Computed values

PBEsol+D3 run on In2Ga2Te3S3 [Cm, no. 8] (remark: doubtful: it includes the strain energy of another functional's geometry) finished: formation energy = -0.44 eV/atom
DFT-LDA run on Ta3Mo4 [I4/mmm, no. 139] (remark: doubtful: it includes the strain energy of another functional's geometry) finished: formation energy = -0.18 eV/atom
GGA-PBEsol run on In2Ga2Al3Sb7 [R3m, no. 160] finished: formation energy = -0.09 eV/atom
r²SCAN+rVV10 run on Sr2MgIn3 [Cm] finished: formation energy = -0.52 eV/atom
DFT-LDA run on SrBa2PbTe4 [P2/m, no. 10] (remark: doubtful: it includes the strain energy of another functional's geometry) finished: formation energy = -1.41 eV/atom
r²SCAN run on LiLa2RuO6 [C2/m] (remark: doubtful: it includes the strain energy of another functional's geometry) finished: formation energy = -2.76 eV/atom
r²SCAN-L run on Pb6SnSSe6 [R3m, no. 160] (remark: doubtful: it includes the strain energy of another functional's geometry) finished: formation energy = -0.63 eV/atom
GGA-PBEsol run on BaIrGe [P4/nmm] finished: formation energy = -0.58 eV/atom
vdW-DF2 run on Ni3Sn2In [Cmcm, no. 63] (remark: doubtful: it includes the strain energy of another functional's geometry) finished: formation energy = 0.11 eV/atom
GGA-PBEsol run on Fe3Ge [Pm-3n, no. 223] finished: formation energy = -0.12 eV/atom
HSE run on Ba2HfTaO6 [P4/mmm, no. 123] (remark: doubtful: it includes the strain energy of another functional's geometry) finished: formation energy = -3.24 eV/atom
GGA-PBEsol run on Pb2Ge3O8 [C2/m, no. 12] finished: formation energy = -1.60 eV/atom